First-principles data

Within r2SCAN+rVV10 with HSE06 band edges, Immm K2PtS2(011) on Pnma Nd2S3(100) (remark: 4f levels left out) is found to have a valence band offset (K₂PtS₂ relative to Nd₂S₃) of 1.08 eV and a conduction band offset (K₂PtS₂ relative to Nd₂S₃) of 2.05 eV.
Within r2SCAN+rVV10 with HSE06 band edges, R-3 NaBiO3(0001) on R-3c Ga2O3(01-12) is found to have a valence band offset (NaBiO₃ relative to Ga₂O₃) of -0.764 eV and a conduction band offset (NaBiO₃ relative to Ga₂O₃) of -2.76 eV.
the KNbO₃ (100) (Amm2)/SrZrO₃ (100) (Pm-3m) interface was studied in r2SCAN+rVV10 with HSE06 band edges, where its valence band offset (KNbO₃ relative to SrZrO₃) equals -1.31 eV and its conduction band offset (KNbO₃ relative to SrZrO₃) equals -2.87 eV.
F-43m ZnS(110) on I41/amd TiO2(112), fit 3 was studied in r2SCAN+rVV10 with HSE06 band edges, where its valence band offset (ZnS relative to TiO₂) equals 2.34 eV and its conduction band offset (ZnS relative to TiO₂) equals 2.15 eV.
the MgCN₂ (01-12) (R-3m)/CuBSe₂ (103) (I-42d) interface was studied in r2SCAN+rVV10 with HSE06 band edges, where its valence band offset (MgCN₂ relative to CuBSe₂) equals -1.56 eV and its conduction band offset (MgCN₂ relative to CuBSe₂) equals 1.12 eV.
Within r2SCAN+rVV10 with HSE06 band edges, the LiCl (100) (Fm-3m)/Ba₂ZrO₄ (001) (I4/mmm) interface is found to have a valence band offset (LiCl relative to Ba₂ZrO₄) of -0.332 eV and a conduction band offset (LiCl relative to Ba₂ZrO₄) of 2.95 eV.
Within r2SCAN+rVV10 with HSE06 band edges, the BaNiF₆ (11-20) (R-3m)/Al₂O₃ (0001) (R-3c) interface is found to have a valence band offset (BaNiF₆ relative to Al₂O₃) of -2.35 eV and a conduction band offset (BaNiF₆ relative to Al₂O₃) of -6.57 eV.
the RbBr (100) (Fm-3m)/BaMg₂Bi₂ (10-11) (P-3m1) interface was studied in r2SCAN+rVV10 with HSE06 band edges, where its valence band offset (RbBr relative to BaMg₂Bi₂) equals -4.47 eV and its conduction band offset (RbBr relative to BaMg₂Bi₂) equals 0.321 eV.
Fd-3m Si(110) on R-3m CaCN2(01-12), fit 2 was studied in r2SCAN+rVV10 with HSE06 band edges, where its valence band offset (Si relative to CaCN₂) equals 3.38 eV and its conduction band offset (Si relative to CaCN₂) equals -0.356 eV.
the CaTiO₃ (010) (Pnma)/V₂MoO₈ (010) (Cmm2) interface was studied in r2SCAN+rVV10 with HSE06 band edges, where its valence band offset (CaTiO₃ relative to V₂MoO₈) equals -0.671 eV and its conduction band offset (CaTiO₃ relative to V₂MoO₈) equals 1.31 eV.
Within r2SCAN+rVV10 with HSE06 band edges, the NiO (100) (Fm-3m)/CuAlO₂ (10-10) (P6₃/mmc) interface is found to have a valence band offset (NiO relative to CuAlO₂) of 0.565 eV and a conduction band offset (NiO relative to CuAlO₂) of 1.69 eV.
the ZrO₂ (001) (P4₂/nmc)/NiCl₂ (0001) (R-3m) interface was studied in r2SCAN+rVV10 with HSE06 band edges, where its valence band offset (ZrO₂ relative to NiCl₂) equals -0.882 eV and its conduction band offset (ZrO₂ relative to NiCl₂) equals 0.576 eV.
Within r2SCAN+rVV10 with HSE06 band edges, the ScNbO₄ (110) (P2/c)/Lu₂O₃ (110) (Ia-3) interface is found to have a valence band offset (ScNbO₄ relative to Lu₂O₃) of -0.219 eV and a conduction band offset (ScNbO₄ relative to Lu₂O₃) of -0.799 eV.
the Na₂Se (111) (Fm-3m)/MoTe₂ (0001) (P6₃/mmc) interface was studied in r2SCAN+rVV10 with HSE06 band edges, where its valence band offset (Na₂Se relative to MoTe₂) equals 0.229 eV and its conduction band offset (Na₂Se relative to MoTe₂) equals 1.97 eV.
R-3m CdCl2(0001) on Fd-3m Ge(100), fit 2 was studied in r2SCAN+rVV10 with HSE06 band edges, where its valence band offset (CdCl₂ relative to Ge) equals -4.41 eV and its conduction band offset (CdCl₂ relative to Ge) equals -0.224 eV.
Within r2SCAN+rVV10 with HSE06 band edges, the AgAlTe₂ (101) (I-42d)/CdTe (100) (F-43m) interface, fit 2 is found to have a valence band offset (AgAlTe₂ relative to CdTe) of 0.169 eV and a conduction band offset (AgAlTe₂ relative to CdTe) of 0.840 eV.
the LiF (100) (Fm-3m)/Bi₂TeO₆ (010) (Cmce) interface was studied in r2SCAN+rVV10 with HSE06 band edges, where its valence band offset (LiF relative to Bi₂TeO₆) equals -1.94 eV and its conduction band offset (LiF relative to Bi₂TeO₆) equals 6.94 eV.
the RbCaF₃ (110) (Pm-3m)/Zn₂SnO₄ (100) (Imma) [spinel (110)] interface, fit 2 was studied in r2SCAN+rVV10 with HSE06 band edges, where its valence band offset (RbCaF₃ relative to Zn₂SnO₄) equals -3.40 eV and its conduction band offset (RbCaF₃ relative to Zn₂SnO₄) equals 2.50 eV.
P4/nmm BiOBr(001) on P63/mmc WS2(0001) was studied in r2SCAN+rVV10 with HSE06 band edges, where its valence band offset (BiOBr relative to WS₂) equals -2.25 eV and its conduction band offset (BiOBr relative to WS₂) equals -0.960 eV.
Within r2SCAN+rVV10 with HSE06 band edges, I4/mmm BaO2(001) on P4mm BaTiO3(210) is found to have a valence band offset (BaO₂ relative to BaTiO₃) of 0.142 eV and a conduction band offset (BaO₂ relative to BaTiO₃) of 0.714 eV.
Within r2SCAN+rVV10 with HSE06 band edges, the NaH (100) (Fm-3m)/CdTe (110) (F-43m) interface is found to have a valence band offset (NaH relative to CdTe) of -1.32 eV and a conduction band offset (NaH relative to CdTe) of 2.28 eV.
Within r2SCAN+rVV10 with HSE06 band edges, the MgS (100) (Fm-3m)/Sr₃P₂O₈ (01-12) (R-3m) interface is found to have a valence band offset (MgS relative to Sr₃P₂O₈) of 2.75 eV and a conduction band offset (MgS relative to Sr₃P₂O₈) of -0.950 eV.
Within r2SCAN+rVV10 with HSE06 band edges, F-43m ZnS(110) on R-3m Sb2Te2Se(0001) is found to have a valence band offset (ZnS relative to Sb₂Te₂Se) of -1.81 eV and a conduction band offset (ZnS relative to Sb₂Te₂Se) of 1.39 eV.
Within r2SCAN+rVV10 with HSE06 band edges, the Si₃N₄ (11-20) (P6₃/m)/CuInSe₂ (101) (I-42d) interface is found to have a valence band offset (Si₃N₄ relative to CuInSe₂) of -1.75 eV and a conduction band offset (Si₃N₄ relative to CuInSe₂) of 3.30 eV.